First-principles data

Q: What does r2SCAN give for trigonal NiAuIn₂ [P3̄m1]?
A: The density is 10.22 g/cm³, the energy above competing phases is 30 meV/atom and the states at Fermi level is 0.40 per eV per atom.

Task: estimate the r2SCAN result for orthorhombic Ti₂Se [Pnma].
Answer: density 5.96 g/cm³, energy above competing phases 6 meV/atom, cohesive energy 4.89 eV/atom and states at Fermi level 0.70 per eV per atom